1. monoclinic Pb$_{3}$ZnSeTe$_{3}$ (#8): DFT (PBEsol) (remark: doubtful) hole effective mass (harmonic mean over directions) 0.265 m_e
2. monoclinic CsRbPb$_{2}$F$_{6}$ (cesium rubidium lead fluoride) (#6): r2SCAN meta-GGA (remark: doubtful) hole effective mass (harmonic mean over directions) 3.207 m_e
3. BaSrLa4Ca2O10 (I422): r²SCAN+D3(BJ)-ATM hole effective mass (harmonic mean over directions) 3.311 m_e
4. trigonal RaSr$_{2}$Se$_{3}$ (radium strontium selenide) (#164): rev-vdW-DF2 hole effective mass (harmonic mean over directions) 0.432 m_e